First-principles data

At the rMS-RPBEl level, ScHf3Zr2 (space group P-62m) shows a formation energy of -0.01 eV per atom.
According to vdW-DF3-opt2, Zn3Ge (space group Pm-3m) has a formation energy of 0.13 eV per atom.
At the r2SCAN meta-GGA level, Nb3Mo2Rh (space group P4/mmm) shows a formation energy of -0.23 eV per atom.
According to DFT (PBEsol), Li3VO4 (space group C2/m) has a formation energy of -2.29 eV per atom.